Calculated properties

Within RPBE//rev-vdW-DF2, the surface step MoI* + H* → Mo* + HI* on a Mo(321) surface (remark: this method puts whole depositions too far uphill) is found to have a reaction energy for separately adsorbed reactants and products of 2.59 eV. the elementary step *SiOC(CH3)(CHC(CH3)(O)) → *acac + *Si over Ru(0001) (acac: acetylacetonate) was studied in r²SCAN+rVV10//rev-vdW-DF2 (remark: not checked against measurements), where its reaction energy for separately adsorbed reactants and products equals -0.15 eV.